DFT results

| Crystal | Symmetry | Case | Functional | Remark | Result |
|---|---|---|---|---|---|
| the reaction IrH(PF3)* → IrH* + PF3* on Ir(111) | - | - | harmonic transition-state theory on RPBE//rev-vdW-DF2 | an earlier saddle may be higher | log10(kf/s⁻¹) at 200 °C 1.8; log10(kf/s⁻¹) at 300 °C 3.6; log10(kf/s⁻¹) at 400 °C 4.9; log10 of the backward rate constant in site⁻¹ s⁻¹ at 300 °C and unit coverages 5.9 |
| formation of C2* and H* from CHC* on the Mo/N-terminated β-Mo2N(001) slab | - | - | harmonic transition-state theory on rev-vdW-DF2 | this method missed its lab check on barriers | log10(kf/s⁻¹) at 200 °C 2.6; log10(kf/s⁻¹) at 300 °C 4.4; log10(kf/s⁻¹) at 400 °C 5.7; log10 of the backward rate constant in site⁻¹ s⁻¹ at 300 °C and unit coverages 4.6 |
| hybrid organosilica glass (SiCOH) with CH2 substituted for one in four bridging oxygens (simulation cell Si32C16O48H32) | - | reaction Si-O + HCl → Si-Cl + H-O of one molecule with one Si-O bond, one bond chosen for a low TS, 1.63 Å long, coordination 2 O + 2 C at the attacked Si and 2 Si at the leaving O, angle at that O 134° | r²SCAN+rVV10 | barely checked against measurements; the glass is a bond-switching model; probably about 0.2 eV too low, to judge by coupled cluster on molecules; the attacked bond doesn't fully break | energy of the activated complex relative to the free gas and the bare glass 0.85 eV; energy barrier relative to the most stable pre-reaction complex at the bond 1.31 eV |
| reaction NiCp2* → Ni(cyclo[CCHCHCHCH])(Cp)* + H* on Ni/Si-terminated NiSi(111) precovered with 1.9 (Cp) per nm² | - | 1.54 nm² of surface per periodic cell | harmonic transition-state theory on rev-vdW-DF2 | this method missed its lab check on clean surfaces' barriers; may be too fast, as any rise to the separated fragments isn't counted | log10(kf/s⁻¹) at 200 °C 4.2; log10(kf/s⁻¹) at 300 °C 5.9; log10(kf/s⁻¹) at 400 °C 7.1 |
| AlCo | Pm-3m, no. 221 | self-supporting film (orientation (111), thickness 3.02 nm), 37-layer slab, Al-terminated on both sides | GGA-PBEsol | - | relaxed interlayer distance between layers 1 and 2 from the top 0.885 Å; relaxed interlayer distance between layers 2 and 3 from the top 0.648 Å; relaxed interlayer distance between layers 3 and 4 from the top 0.939 Å |
| bare TiN(100) | - | surface Ti atom (bonded to 5 N, and to C of the adsorbate; 0.2 Å above the adsorbate-free surface's top heavy atom) beside intact adsorbed tricarbonyl(1,3-cyclohexadiene)ruthenium, coverage 0.86 per nm² | PBEsol ΔSCF on r²SCAN+rVV10 geometries | its lab check passed, but had no case like this | Ti 2p3/2 binding energy shift relative to the substrate peak -0.01 eV |
| a-InGaZnO (In:Ga:Zn = 3:1:2) | - | O atom (bonded to 2 In, 1 Ga and 1 Zn; 3.93 Å from the defect) at an O vacancy (charge 0; the missing O was bonded to 2 In, 1 Ga and 1 Zn; nearest metals Ga at 1.5 Å, In at 1.9 Å, Zn at 2.0 Å, In at 2.6 Å and Ga at 3.0 Å) | HSE06 on r²SCAN geometries | such values missed their lab check; a learned potential made the glass | nuclear quadrupole coupling constant C_Q of ¹⁷O 1.56 MHz |
| WSi2 | I4/mmm, no. 139 | ruthenium replacing silicon | optB86b-vdW on r²SCAN geometries | not checked against measurements; may not be converged with the cell's size | defect formation energy of dissolved Ru, chemical potentials fixed by bulk Ru and bulk Si 2.94 eV |
| Al(C2H5)/θ-CuAl2(001) (Al-terminated) | - | - | rev-vdW-DF2 | - | minimum adsorbate–surface Al–Cu distance 2.50 Å; shortest bond from adsorbate Al to surface Al 2.66 Å; d_Al–C of the adsorbed species 2.00 Å; d_C–H of the adsorbed species 1.10 Å; length of the C–C bond in the adsorbed state 1.53 Å |
| monoclinic Ga2O3 | - | nitrogen replacing oxygen, 3-fold Ga-coordinated O site, mean distance 1.91 Å, total magnetic moment 1 μB for q = +2 and 0 μB for q = +1, metastable configuration for q = +1 | HSE06 + one-dimensional multiphonon theory | other routes probably dominate; such values missed their lab check badly, and real capture can be far faster | σn(T = 300 K) for direct multiphonon capture of an electron at a defect of charge +2 6.1e-15 cm²; σn(T = 150 K) for direct multiphonon capture of an electron at a defect of charge +2 8.4e-15 cm²; σn(T = 450 K) for direct multiphonon capture of an electron at a defect of charge +2 5.3e-15 cm²; electron capture coefficient Cn at 300 K by direct multiphonon capture, initial charge state +2 1.4e-07 cm³/s; Eσ for electron capture near 300 K, initial charge state q = +2 -0.01 eV |
| gas-phase ion-pair formation e⁻ + SnMe2F → SnMeF⁺ + CH3⁻ + e⁻ | - | - | PBE0-D3(BJ)//ωB97X-D3(BJ) | not checked against measurements | thermodynamic threshold (T = 0 K) 9.99 eV |
| tricarbonyl(2,3-dimethylbutadiene)ruthenium adsorbed on bare Ru(0001) | - | coverage 0.99 per nm², reacted: split into RuC8H10O2 (on Ru) and CO (on Ru), 3 Ru-C bonds opened and 1 Ru-O bond formed | r²SCAN+rVV10 | this method missed its lab check; other products may be lower | reactive chemisorption energy, gas-phase reference (negative = exothermic) -4.39 eV |
| amorphous SiO2 with a surface OH density of 4.1 nm⁻² | - | reaction O-H* + GaMe3 → O-GaMe2* + CH4 (first ligand exchange), calculated in a cell of 1.45 square nanometers | transition-state theory on HSE06-D3(BJ)//r²SCAN+rVV10 with a ωB97M-V cluster correction | r2SCAN+rVV10 missed its lab check on barriers; one patch of a glass that a learned potential made | base-10 logarithm of the forward reaction rate (s⁻¹ per vacant site) for the gaseous reactant at 1 Torr and 100 °C 4.7; base-10 logarithm of the forward reaction rate (s⁻¹ per vacant site) for the gaseous reactant at 1 Torr and 200 °C 3.7; base-10 logarithm of the forward reaction rate (s⁻¹ per vacant site) for the gaseous reactant at 1 Torr and 300 °C 3.1; base-10 logarithm of the forward reaction rate (s⁻¹ per vacant site) for the gaseous reactant at 1 Torr and 400 °C 2.7; base-10 log of the elementary-step rate constant, in s⁻¹, from the adsorbed initial state at 100 °C 7.7; base-10 log of the elementary-step rate constant, in s⁻¹, from the adsorbed initial state at 200 °C 8.8 |
| model of the native oxide film on cobalt, wurtzite CoO(0001) with bridging OH at a surface density of 5.7 nm⁻² | - | HfCl4 adsorbed on a full inhibitor layer of acetic acid (bound by AcOH + OH* → C2H3O2* + H2O; 5.7 per nm²), less one molecule per cell,, cell footprint 1.40 nm² | transition-state theory on optB88-vdW//r²SCAN+rVV10 | not checked against measurements; this method nearly closes the oxide's gap; with estimated vibrations | Ea(molecular desorption, 250 °C) in the Arrhenius rate law 2.02 eV; log10 k_des (k_des in s⁻¹) for desorption of the intact molecule at 150 °C -6.1; log10 k_des (k_des in s⁻¹) for desorption of the intact molecule at 250 °C -1.5; log10 k_des (k_des in s⁻¹) for desorption of the intact molecule at 350 °C 1.6 |
| dissociative attachment process e + POF → O⁻ + PF in the gas phase | - | - | r²SCAN-D4//ωB97X-D3(BJ) | not checked against measurements | thermodynamic threshold (T = 0 K) 5.42 eV |
| non-crystalline In-Zn oxide of metal composition In:Zn = 1:1 | - | In atom (bonded to 6 O; 3.89 Å from the defect) at interstitial H (charge -1; as a hydroxyl; nearest metals In at 2.6 Å, In at 2.6 Å, Zn at 2.7 Å, In at 2.7 Å and In at 2.9 Å) | HSE06 on r²SCAN geometries | such values missed their lab check, which had only other elements; a learned potential made the glass; it may ionize in a larger cell; metals trap two of the electrons, and in HSE06 such forms are almost never as stable as charge +1 | quadrupole coupling constant C_Q of ¹¹⁵In -144 MHz |
| O vacancy with 2 N replacing 2 neighboring O near the a-SiO2/a-InGaZnO4 interface (model 2) | - | in the amorphous InGaZnO4, 0.5 Å away from interface 1 | HSE06 hybrid DFT | one site in one model | integrated spin density in charge state +2 0.00 Bohr magnetons |
| Si-doped polar orthorhombic (Pca2_1) HfO2 with Si on 3.12% of the cation sites and uncompensated vacancies on 3.12% of the O sites | - | at zero stress, single quasirandom Hf31SiO62 supercell without domain walls, tensor axes: 1 long axis, 3 along P (P = 0 in fluorite) | HSE06 hybrid DFT | not checked against measurements | piezoelectric stress coefficient e33 -1.44 C m⁻²; piezoelectric stress coefficient e31 -1.62 C m⁻²; piezoelectric stress coefficient e32 -1.10 C m⁻²; piezoelectric stress coefficient e15 -0.27 C m⁻²; piezoelectric stress coefficient e24 0.81 C m⁻² |
| TiCp2Me2 adsorbed on bare Cu(111) | - | coverage 1.14 per nm², intact | vdW-DF2 | the same calculation in r2SCAN+rVV10 missed its lab check | electronic adsorption energy ΔE_ads, exothermic negative -0.57 eV |
| diamond cubic Si | Fd-3m | Au on Si's site, charge -1, no free-carrier scattering, 1e20 defects/cm³ | HSE06 (partly with r²SCAN force constants) + T-matrix and Boltzmann transport | the same calculation in r2SCAN missed its lab check on dopants that give free carriers; rough, as its electronic state depends on the k-points; the force constants are rough | phonon thermal conductivity at 300 K with mean free paths limited to 20 nm by boundary scattering 11.9 W/(m K); phonon thermal conductivity at 300 K with mean free paths limited to 100 nm by boundary scattering 20.0 W/(m K); phonon thermal conductivity at 300 K with mean free paths limited to 1000 nm by boundary scattering 26.0 W/(m K) |
| gaseous AsFBr | - | name: bromofluoroarsenic | ωB97X-D3(BJ) | - | harmonic normal-mode frequency no. 1 of 3 counted from the lowest 193 1/cm; harmonic normal-mode frequency no. 2 of 3 counted from the lowest 328 1/cm; harmonic normal-mode frequency no. 3 of 3 counted from the lowest 693 1/cm |
| transition structure for the gas-phase insertion reaction between SiH2I2 and SiCl2 to give SiH2ISiCl2I | - | on the singlet surface | ωB97X-D3(BJ) | - | interatomic distance R(Si-I) of the cleaving bond 2.57 Å; MBO of the breaking Si–I bond 0.82; length of the forming Si–Si bond 2.58 Å; Si-Si Mayer bond order (forming bond) 0.54; length of the forming Si–I bond 2.73 Å; forming-bond Si-I Mayer BO 0.61 |
| gas-phase dissociative attachment (e + InH2(NiPr2) → NiPr2⁻ + InH2) | - | - | r²SCAN-D4//ωB97X-D3(BJ) | not checked against measurements | thermodynamic threshold (T = 0 K) 1.76 eV |
| SiH3(NEt2) adsorbed on bare W(110) | - | intact molecule, surface coverage 0.88 nm^-2 | rev-vdW-DF2 | the same calculation in r2SCAN+rVV10 missed its lab check | electronic adsorption energy ΔE_ads, exothermic negative -3.34 eV |
| one Sb atom on free-standing pristine monolayer 1T-PtSe2 | - | - | r²SCAN+rVV10 | not checked against measurements; a trap on the path costs more to leave | penetration barrier through the sheet from the landing site 2.21 eV |
| gas-phase electron-impact dissociative ionization SeO(OH)2 + e⁻ → O⁺ + Se(OH)2 + 2e⁻ | - | - | CCSD(T)//ωB97X-D3(BJ) | not checked against measurements | thermodynamic threshold (T = 0 K) 17.64 eV |
| low-density non-crystalline InGaZnO4 (mass density 5.24 g/cm³) | - | hydroxyl's O at interstitial H (charge -1; with two electrons trapped on metals) | LAK ΔSCF on r²SCAN geometries | a learned potential made the glass; some sites may ionize in a larger cell; some sites aren't minima in HSE06; most sites include a lasting rearrangement of the glass; most sites are probably less stable than at charge +1 | dispersion (1 s.d.) of oxygen 1s core-level shifts among 32 sites 0.42 eV |
| amorphous In-Ga oxide (In:Ga = 3:1) | - | In atom (with a share of the trapped electrons; neighbours O at 2.11, 2.15 and 2.17 Å; nearest metal In at 2.71 Å; 2.01 Å from the defect) at an O vacancy holding one H (charge -1; as H on metal; the missing O was bonded to 2 In and 1 Ga; nearest metals In at 2.0 Å, In at 2.0 Å, In at 3.4 Å, In at 3.4 Å and In at 3.5 Å) | LAK on r²SCAN geometries | such values missed their lab check, which had only other elements; a learned potential made the glass; metals trap two of the electrons, and in HSE06 such forms are almost never as stable as charge +1 | quadrupole coupling constant C_Q of ¹¹⁵In -478 MHz; EFG asymmetry parameter η 0.06 |
| an isolated pair of neutral Ru and Pt atoms | - | lowest electronic state found, spin-unrestricted | scalar-relativistic r²SCAN | - | net number of unpaired spins at a separation of 1.8 Å 4; net number of unpaired spins at a separation of 2 Å 4; net number of unpaired spins at a separation of 2.2 Å 4 |
| Si(NSi2H6) → Si + NSi2H6 (gas phase) | - | - | ωB97M-V//ωB97X-D3(BJ) | not checked against measurements | bond dissociation energy D_0 4.53 eV |
| an isolated pair of neutral N and Pd atoms | - | lowest electronic state found, relative to the separate atoms | scalar-relativistic LDA | not checked against measurements | interatomic potential energy U(r) at r = 1 Å 33.79 eV; interatomic potential energy U(r) at r = 1.1 Å 18.06 eV; interatomic potential energy U(r) at r = 1.2 Å 8.618 eV; interatomic potential energy U(r) at r = 1.3 Å 2.935 eV; interatomic potential energy U(r) at r = 1.4 Å -0.470 eV; interatomic potential energy U(r) at r = 1.5 Å -2.340 eV |
| amorphous TiO2 with 4.1 OH/nm² | - | reaction O-H* + MoF6 → O-MoF5* + HF (with that O pulled off the surface in the product's settled form), 10 Pa gas pressure, 1.46 nm² cell | transition-state theory on r²SCAN+rVV10 | this method missed its lab check on sticking probabilities; a higher saddle may lie on the way; an unconfirmed saddle; one patch of a glass that a learned potential made; with estimated vibrations | Arrhenius activation energy for reaction from the adsorbed state (250 °C) 0.59 eV; log10 of the pre-exponential factor for the reaction from the adsorbed state in s⁻¹ at 250 °C 14.1; base-10 logarithm of the unimolecular rate constant from the adsorbed state in s⁻¹ at 250 °C 8.4; log10(k_−1/s⁻¹) for the reverse step at 250 °C 11.9; log10 of the reactive uptake coefficient at 250 °C -1.1 |